Computed values

1. Ba3NbAs3O (space group Pnma): r²SCAN+rVV10 and r²SCAN average energy of the polar longitudinal-optic modes 21 meV
2. K$_6$CdO$_4$ (space group P6$_3$mc, hexagonal): DFT (r2SCAN) maximum polar LO phonon wavenumber 451 cm⁻¹
3. Co2Te3O8 (space group C2/c), at 600 K: r²SCAN+U upper cut-off frequency enclosing 50% of the integrated spectral thermal conductivity κ(ω) 44 cm⁻¹, upper cut-off frequency enclosing 90% of the integrated spectral thermal conductivity κ(ω) 250 cm⁻¹
4. CaSbAsO$_6$ (space group P$\bar{3}$1c, trigonal): DFT (r2SCAN) max. phonon frequency 734 cm⁻¹, frequency of the highest longitudinal optical (LO) mode at the Γ point 734 cm⁻¹, phonon band centre 411 cm⁻¹, Θ$_D$ from the first moment of the phonon DOS 788 K, maximum phonon gap 35 cm⁻¹, zero-point energy (ZPE) 76.4 meV/atom
5. SrHfO$_3$ (space group Imma, orthorhombic), n-type conduction: r²SCAN + SOC Seebeck coefficient at 900 K and a carrier concentration of 1e+18 cm⁻³ -624 μV/K, Seebeck coefficient at 900 K and a carrier concentration of 1e+19 cm⁻³ -427 μV/K, Seebeck coefficient at 900 K and a carrier concentration of 1e+20 cm⁻³ -242 μV/K, Seebeck coefficient at 900 K and a carrier concentration of 1e+21 cm⁻³ -119 μV/K
6. Sr$_4$Ru$_4$O$_{11}$ (space group P1, triclinic): DFT (r2SCAN) V/N 12.8 Å³/atom
7. CaCu2O3 (space group Pmmn), at 300 K: DFT (r2SCAN) upper cut-off frequency enclosing 50% of the integrated spectral thermal conductivity κ(ω) 75 cm⁻¹, upper cut-off frequency enclosing 90% of the integrated spectral thermal conductivity κ(ω) 216 cm⁻¹
8. InV$_2$O$_6$ (space group P$\bar{1}$, triclinic), at 600 K: r²SCAN+U upper cut-off frequency enclosing 50% of the integrated spectral thermal conductivity κ(ω) 63 cm⁻¹, upper cut-off frequency enclosing 90% of the integrated spectral thermal conductivity κ(ω) 374 cm⁻¹
9. HfAuGa (space group P$\bar{6}$m2, hexagonal): PBEsol + SOC plasma energy ħω_p 2.6 eV, rms electron speed at E$_F$ 0.37 ×10⁶ m/s, density of states at the Fermi level for both spins 0.34 per eV per atom, electron–phonon coupling constant λ 0.30, electron-phonon coupling parameter for transport 0.29, phonon energy at 50% of the integrated transport EPC strength λ$_{tr}$ 11 meV
10. BiGaO$_2$S (space group P4mm, tetragonal): r²SCAN + SOC conductivity-to-relaxation-time ratio (undoped, a direction, 900 K) 0.00023 ×10¹⁸ per Ω m s, undoped conductivity σ along lattice vector c divided by scattering time τ at 900 K 0.00013 ×10¹⁸ per Ω m s
11. Hf$_3$Ge (space group P4$_2$/n, tetragonal), at 300 K: DFT (r2SCAN) 100 × F$_{cubic}$/F$_{harmonic}$ at classical thermal displacements 13, percentage of the inverse lifetime of heat-carrying phonons due to four-phonon collisions 9, coherence contribution to lattice thermal conductivity in percent 9
12. Ba$_3$YFe$_2$O$_9$ (space group P3m1, trigonal): r²SCAN+U and HSE06 ε$_∞$ 5.63, ionic dielectric constant 21.0, index of refraction (n) 2.37, birefringence Δn 0.173, R (below E$_g$) 0.166, α$_{el}$ 30.5 Å³ per formula unit